Simulation summary

r²SCAN+rVV10 run on 4-atom Mn cluster on the bare TiC(100) surface, most favorable adsorption geometry found, cluster unreacted with the surface (remark: this method missed its lab check) finished: binding energy per atom against isolated adatoms (positive if bound) = 0.80 eV, energy to detach one atom as an isolated adatom = 1.19 eV, binding energy per atom against free atoms (positive if bound) = 2.77 eV, energy to split into adsorbed clusters of 2 and 2 atoms = 1.19 eV
RPBE run on a 6-atom Re cluster on bare CoSi2(111), ending in a Si-Co-Si trilayer, lowest form found, unreacted with the surface (remark: the same calculation in r2SCAN+rVV10 missed its lab check; a much lower form counts as reacted only by a slightly stretched bond; rests on an intact structure that is metastable against reacting with the surface; the flat form isn't level) finished: binding energy per atom against isolated adatoms (positive if bound) = -0.65 eV, energy per atom relative to the bulk metal = 1.29 eV, binding energy per atom against free atoms (positive if bound) = 5.75 eV, energy to split into adsorbed clusters of 4 and 2 atoms = 1.06 eV, energy to split into adsorbed clusters of 3 and 3 atoms = 1.61 eV
RPBE run on a 6-atom Ta cluster on Pt(111), lowest form found, unreacted with the surface (remark: the same calculation in r2SCAN+rVV10 missed its lab check; a larger cell may hold a lower, longer shape; rests on an intact structure that is metastable against reacting with the surface) finished: binding energy per atom against isolated adatoms (positive if bound) = -0.49 eV, energy to detach one atom as an isolated adatom = -0.47 eV, energy per atom relative to the bulk metal = 0.51 eV, binding energy per atom against free atoms (positive if bound) = 6.96 eV, energy to split into adsorbed clusters of 4 and 2 atoms = 0.04 eV, energy to split into adsorbed clusters of 3 and 3 atoms = 0.43 eV
r²SCAN+rVV10 run on 3-atom Mo cluster on the bare m-ZrO2(-111) surface, most favorable adsorption geometry found, cluster unreacted with the surface (remark: this method missed its lab check; a much lower form may have been missed; rests on an intact structure that is metastable against reacting with the surface; the flat form isn't level) finished: binding energy per atom against isolated adatoms (positive if bound) = 1.83 eV, energy to detach one atom as an isolated adatom = 2.69 eV
PBEsol run on Rh_2 on unpassivated Si(100) p(2×2) (buckled-dimer reconstruction), lowest-energy configuration found, surface reaction allowed (remark: the same calculation in r2SCAN+rVV10 missed its lab check; an atom lies within the surface; the lowest form lies wholly beneath the top layer; it reacts with the surface, and a lower structure may well be missing) finished: binding energy per atom against isolated adatoms (positive if bound) = 0.40 eV, energy per atom relative to the bulk metal = -0.34 eV
rev-vdW-DF2 run on a 3-atom Nb cluster on α-cristobalite SiO2(101) with 2.4 OSiMe3 and 2.4 OH per nm², lowest form found, unreacted with the surface (remark: the same calculation in r2SCAN+rVV10 missed its lab check; an atom lies within the surface; may include a change of the surface itself; rests on an intact structure that is metastable against reacting with the surface) finished: binding energy per atom against isolated adatoms (positive if bound) = 2.74 eV, energy to detach one atom as an isolated adatom = 3.89 eV
r²SCAN+rVV10 run on a 5-atom Re cluster on bare C54-TiSi2(001), lowest form found, unreacted with the surface (remark: this method missed its lab check; rests on an intact structure that is metastable against reacting with the surface; the thin slab distorts; the surface is metastable, as it has a lower form) finished: binding energy per atom against isolated adatoms (positive if bound) = 0.87 eV, energy to detach one atom as an isolated adatom = 0.62 eV, energy per atom relative to the bulk metal = 1.48 eV, binding energy per atom against free atoms (positive if bound) = 6.48 eV, energy to split into adsorbed clusters of 3 and 2 atoms = 2.18 eV
PBEsol run on Mn5 cluster on Ti(0001), most favorable adsorption geometry found, cluster unreacted with the surface (remark: the same calculation in r2SCAN+rVV10 missed its lab check; includes a change of the slab's own moment; a larger cell may hold a lower, longer shape; the program warned about an electronic state; the slab's magnetism may be an artefact) finished: binding energy per atom against isolated adatoms (positive if bound) = 0.32 eV
r²SCAN+rVV10 run on a 5-atom Ti cluster on Ag(111), lowest form found, unreacted with the surface (remark: this method missed its lab check) finished: binding energy per atom against isolated adatoms (positive if bound) = 0.91 eV, energy to detach one atom as an isolated adatom = 1.34 eV, energy per atom relative to the bulk metal = 1.42 eV, binding energy per atom against free atoms (positive if bound) = 3.45 eV, energy to split into adsorbed clusters of 3 and 2 atoms = 1.63 eV
r²SCAN+rVV10 run on a 2-atom In cluster on monolayer MoSe2, lowest form found, unreacted with the surface (remark: this method missed its lab check) finished: binding energy per atom against isolated adatoms (positive if bound) = 0.15 eV, energy to detach one atom as an isolated adatom = 0.31 eV, binding energy per atom against free atoms (positive if bound) = 1.37 eV
PBEsol run on Mg3 cluster on Al(111), most favorable adsorption geometry found, cluster unreacted with the surface (remark: the same calculation in r2SCAN+rVV10 missed its lab check; a much lower form may have been missed; the program warned about an electronic state) finished: binding energy per atom against isolated adatoms (positive if bound) = 0.23 eV, energy to detach one atom as an isolated adatom = 0.42 eV, energy per atom relative to the bulk metal = 0.29 eV, binding energy per atom against free atoms (positive if bound) = 1.43 eV
PBEsol run on Sb_n cluster (n = 5) adsorbed on a 1T-phase PtSe2 monolayer, most favorable adsorption geometry found, cluster unreacted with the surface (remark: the same calculation in r2SCAN+rVV10 missed its lab check; the intact adatom is only metastable) finished: binding energy per atom against isolated adatoms (positive if bound) = 1.73 eV, energy to detach one atom as an isolated adatom = 1.44 eV
r²SCAN+rVV10 run on W 3-atom cluster on dimerized Ge(100)-(2×1) carrying a single H on every dimer atom, lowest-energy configuration found, surface reaction allowed (remark: this method missed its lab check; an atom lies within the surface; may include a change of the surface itself; it reacts with the surface, and a lower structure may well be missing) finished: binding energy per atom against isolated adatoms (positive if bound) = 0.88 eV
rev-vdW-DF2 run on 4-atom indium nucleus on the surface of monolayer MoTe2, most favorable adsorption geometry found, cluster unreacted with the surface (remark: the same calculation in r2SCAN+rVV10 missed its lab check) finished: binding energy per atom against isolated adatoms (positive if bound) = 0.52 eV, energy to detach one atom as an isolated adatom = 1.13 eV, binding energy per atom against free atoms (positive if bound) = 1.70 eV, energy to split into adsorbed clusters of 2 and 2 atoms = 1.39 eV
rev-vdW-DF2 run on Re_n cluster (n = 4) adsorbed on a 1T-phase HfS2 monolayer, most favorable adsorption geometry found, cluster unreacted with the surface (remark: the same calculation in r2SCAN+rVV10 missed its lab check; rests on an intact structure that is metastable against reacting with the surface; a cluster reacted with the surface in this method; the flat form isn't level) finished: binding energy per atom against isolated adatoms (positive if bound) = 0.69 eV, energy per atom relative to the bulk metal = 3.11 eV, binding energy per atom against free atoms (positive if bound) = 4.97 eV, energy to split into adsorbed clusters of 2 and 2 atoms = 3.75 eV
r²SCAN+rVV10 run on 5-atom Al cluster on the bare RuO2(110) surface, most favorable adsorption geometry found, cluster unreacted with the surface (remark: this method missed its lab check; a larger cell may hold a lower, longer shape; rests on an intact structure that is metastable against reacting with the surface; the slab's magnetism may be an artefact; the flat form isn't level) finished: binding energy per atom against isolated adatoms (positive if bound) = 0.00 eV, energy to detach one atom as an isolated adatom = 0.13 eV, energy per atom relative to the bulk metal = -1.21 eV, binding energy per atom against free atoms (positive if bound) = 4.95 eV, energy to split into adsorbed clusters of 3 and 2 atoms = -0.49 eV
r²SCAN+rVV10 run on Mg_5 adsorbed on pristine β-Mo2N(001), most favorable adsorption geometry found, cluster unreacted with the surface (remark: this method missed its lab check; a larger cell may hold a lower, longer shape; the slab's magnetism may be an artefact) finished: binding energy per atom against isolated adatoms (positive if bound) = 0.38 eV, energy to detach one atom as an isolated adatom = 0.35 eV, energy per atom relative to the bulk metal = -0.43 eV, binding energy per atom against free atoms (positive if bound) = 2.24 eV, energy to split into adsorbed clusters of 3 and 2 atoms = 0.78 eV
HSE06+D3(BJ)//r²SCAN+rVV10 run on Ru_6 on clean rutile TiO2(110), most favorable adsorption geometry found, cluster unreacted with the surface (remark: the same calculation in r2SCAN+rVV10 missed its lab check; the intact adatom is only metastable; depends on the slab's thickness) finished: binding energy per atom against isolated adatoms (positive if bound) = 1.39 eV
PBEsol run on a 2-atom Nb cluster on Ru(0001), with a quarter layer of O in hcp hollows (2×2), lowest form found, including any reaction with the surface (remark: the same calculation in r2SCAN+rVV10 missed its lab check; it reacts with the surface, and a lower structure may well be missing) finished: binding energy per atom against isolated adatoms (positive if bound) = 1.03 eV, energy per atom relative to the bulk metal = -1.20 eV
HSE06+D3(BJ)//r²SCAN+rVV10 run on Au_n cluster (n = 6) adsorbed on a 1T-phase SnS2 monolayer, most favorable adsorption geometry found, cluster unreacted with the surface (remark: the same calculation in r2SCAN+rVV10 missed its lab check; rests on an intact structure that is metastable against reacting with the surface) finished: binding energy per atom against isolated adatoms (positive if bound) = 0.99 eV
r²SCAN+rVV10 run on In6 cluster on Ir(111), most favorable adsorption geometry found, cluster unreacted with the surface (remark: this method missed its lab check; a larger cell may hold a lower, longer shape) finished: binding energy per atom against isolated adatoms (positive if bound) = 0.10 eV, energy to detach one atom as an isolated adatom = 0.15 eV, binding energy per atom against free atoms (positive if bound) = 3.77 eV, energy to split into adsorbed clusters of 4 and 2 atoms = 0.22 eV, energy to split into adsorbed clusters of 3 and 3 atoms = 0.20 eV